| crystal | space group | functional | result |
|---|---|---|---|
| trigonal PbCu2SiS4 | P3_221 | r²SCAN | mean electron mass 0.97 electron masses |
| monoclinic Y6Au2N | P2_1/c | r²SCAN | energy of formation -0.89 eV per atom |
| tetragonal SrIn6 | P4/nbm | r²SCAN | states at the Fermi level 0.35 per eV per atom |
| orthorhombic Ca4CuAuN2 | Amm2 | r²SCAN | wavelength (dip in reflectance) 540 nm; reflectance (dip in reflectance) 40 % |